Si-Ge bond oxidation in an aqueous medium with H₂O₂ as the oxidizing agent (SiGe represented by a SiH₂(GeH₃)-GeH₃ cluster) (6 additional explicit water molecules, 1 M etchant, stepwise oxidation) was studied in ωB97M-V/SMD//B3LYP-D4 (remark: this method missed its lab check), where its electronic energy of the pre-reaction complex with respect to the separated reactants equals -21.5 kJ/mol, its electronic energy of the first saddle point (Si–O bond making with H transfer) relative to the separated-reactant asymptote equals 43.6 kJ/mol, its ΔE_elec of the intermediate (adduct) vs. separated reactants equals 41.3 kJ/mol and its electronic energy of the second transition state relative to the separated reactants (Ge-O forms, Si-Ge breaks, O-O breaks and 3 H transfers) equals 76.3 kJ/mol.
Within PBE0-D3(BJ)//ωB97X-D3(BJ), the gas-phase protolysis NbH3Cp2 + HCl → NbH2Cp2Cl + H2 (remark: the same calculation in ωB97M-V missed its lab check on transition metals' reaction enthalpies) is found to have an enthalpy change of the reaction at 298 K of -64.9 kJ/mol.
Within PBEsol ΔSCF on r²SCAN+rVV10 geometries, a C atom (bonded to 3 H and N; one of 6 alike) of intact adsorbed Al(NMe2)3 on pristine Mo(110) (coverage 0.89 × 10¹⁴ cm⁻²) (remark: its lab check passed, but had no case like this) is found to have a BE(C 1s) relative to the Fermi edge with single-line experimental calibration of 285.56 eV.
Within rev-vdW-DF2, the surface reaction Si₂H₆(ads) → 2 SiH₃(ads) on Ni/Si-terminated NiSi(111) with 1.7 CH₂CHCH₂ per nm² coadsorbed (supercell area of 1.16 nm²) (remark: this method missed its lab check on clean surfaces' barriers; an adsorbed state may be short-lived; it may split as it lands; the saddle has no imaginary mode on a rigid slab; the surface itself rearranges; an earlier saddle may be higher) is found to have a transition-state energy relative to the adsorbed reactant of 0.10 eV.
Within r²SCAN + defect scattering theory, B on Al's site near Al on Ru's site in ruthenium aluminide (Pm3̄m, #221) (remark: not checked against measurements) is found to have a residual resistivity per atomic percent in the dilute limit of 10.5 μΩ cm per at.%.
Within r²SCAN+rVV10, 4-layer GaS with stacking sequence AbbA-BccB-CaaC-BccB (registry given bottom first, anions in caps) is found to have an interlayer gap d between layers 1 and 2 from the bottom, measured between facing atomic planes of 3.187 Å, an interlayer gap d between layers 2 and 3 from the bottom, measured between facing atomic planes of 3.181 Å and an interlayer gap d between layers 3 and 4 from the bottom, measured between facing atomic planes of 3.187 Å.
Sn(CH₃)₄ + SiF₂ → Sn(SiF₂CH₃)(CH₃)₃ (insertion, gas phase) was studied in PW6B95-D3(BJ)//ωB97X-D3(BJ) (remark: the same calculation in ωB97M-V missed its lab check on activation energies), where its singlet TS enthalpy relative to isolated reactants (T = 298 K) equals 65.7 kJ/mol.
Within r2SCAN meta-GGA, an O atom (neighbours Ga at 1.80 Å (which has 4 O), Ga at 1.90 Å (4 O), In at 2.20 Å (5 O); 2.41 Å from the defect) at interstitial H (charge -1; as H on metal; nearest metals Ga at 1.7 Å, In at 1.9 Å, In at 2.4 Å, Ga at 2.9 Å and Ga at 3.4 Å) in amorphous indium gallium oxide with an atomic In:Ga ratio of 1:2 (remark: such values missed their lab check; a learned potential made the glass; usually not the lowest form at this charge) is found to have a NQCC C_Q for ¹⁷O of 3.38 MHz and an asymmetry parameter η of the electric field gradient tensor of 0.72.
An O atom (bonded to 2 In and 2 Ga; 3.08 Å from the defect) at interstitial H (charge -1; as a hydroxyl; nearest metals Ga at 2.3 Å, Ga at 2.6 Å, In at 2.6 Å, In at 2.9 Å and Ga at 3.1 Å) in amorphous In-Ga oxide (In:Ga = 1:1) was studied in r2SCAN meta-GGA (remark: not checked against measurements; a learned potential made the glass; metals trap two of the electrons, and in HSE06 such forms are almost never as stable as charge +1; includes a lasting rearrangement of the glass; without the cell's charged background, about 0.2 eV higher per unit of positive charge; with the core hole its sign may differ), where its O 1s binding energy shift without final-state effects, relative to the O average in the defect-free film equals 0.37 eV and its initial-state O 1s core-level binding energy shift relative to the same atom in the defect-free structure equals 0.01 eV.
The oxygen-hydrogen pair (O_{N}–Hᵢ) in h-boron nitride (P6₃/mmc, #194) (at the measured lattice, charge +1, spin 1/2, about Cs symmetry, nucleus: N with 3 B at 1.46 Å, 1.81 Å from the atom with the most spin) was studied in r²SCAN on HSE06 geometries, where its ¹⁴N quadrupole coupling constant e²qQ/h equals 0.99 MHz and its spin density integrated over the atom's Voronoi cell equals 0.171 electrons.
Within DFT-LDA, t-phase (P42/nmc) Hf₀.₅Zr₀.₅O₂ with Gd and Ge dopants on 6.25% and 3.12% of the cation sites and compensating vacancies on 1.56% of the O sublattice (stress-free, Zr₁₅Hf₁₄Gd₂GeO₆₃ SQS supercell, one configuration) (remark: not checked against measurements) is found to have a mean optical dielectric constant of 5.31.
a Si dangling bond (backed by three C) with added O near the interface of nitrided SiO2 on the polar faces of 4H-SiC (0.7 Å deep on the 4H-SiC side of interface 1, nitrided SiO₂/Si-face 4H-SiC(0001)) was studied in HISS (remark: one site in one model; the site was built around H, so may be tight; a lower structure may be missing; the passivant also bonds to other atoms; not checked against measurements), where its energy released on binding a free O atom, with the defect in charge state -1 both before and after equals 7.98 eV, its O binding energy Eb (free-atom reference, positive if bound, EF at 4H-SiC midgap) equals 6.50 eV and its binding energy with respect to free atomic oxygen for a Fermi level at the 4H-SiC conduction-band edge (positive means favourable) equals 7.98 eV.
Within rev-vdW-DF2, CH₂CHCHCH₂-precovered Ru(0001) (2.0 CH₂CHCHCH₂ per nm²) with adsorbed C₂H₅ (supercell area of 1.02 nm²) is found to have a d_min(C–Ru), adsorbate C to surface Ru of 2.18 Å, a d_min(H–Ru), adsorbate H to surface Ru of 1.96 Å, a max. C-H bond length (adsorbate) of 1.16 Å and a C-C bond length of the adsorbed species of 1.54 Å.
One impact of a neutral 25 eV Ar atom on low-cristobalite SiO₂(101) carrying 4.9 Si-H per square nanometre (incidence: normal, impact parameters: 0.66 Å (H, 0.8 Å above origin) and 1.16 Å (Si, 0.5 Å below origin), slab temperature: 0 K, depth origin: topmost host atom, positive downward) was studied in r²SCAN molecular dynamics (remark: one trajectory, not a mean), where its projectile depth at 41.8 fs equals 0.03 Å, its projectile depth at 42.9 fs equals 0.08 Å, its projectile depth at 94.3 fs equals -0.11 Å, its projectile depth at 115.3 fs equals -0.53 Å, its projectile depth at 136.3 fs equals -0.98 Å and its projectile depth at 178.3 fs equals -1.94 Å.
The etch step HCl(g) → Cl (on 1 Ti) + H (on 1 O), with the surface's Ti-O parted (HCl splitting its H-Cl bond, starting over Ti and O) on pristine (001) facet of anatase TiO₂ (1.28 nm² supercell) was studied in ωB97M-V//r²SCAN+rVV10 (remark: not checked against measurements; other bonds change too; the surface is metastable, as it has a lower form), where its energy of reaction ΔEr for the same dissociation to the most energetically favorable product found (referenced to separated reactants, bonding not necessarily as written) equals -2.22 eV.
an isolated Cu adatom on Al(111) with 25% Mn in the top layer was studied in DFT (PBEsol) (remark: not checked against measurements; the adatom is metastable, as it's lower once it enters or rearranges the surface; the adatom is partly embedded, or the surface buckles under it; the added element's arrangement is assumed), where its lowest hopping diffusion barrier equals 1.085 eV.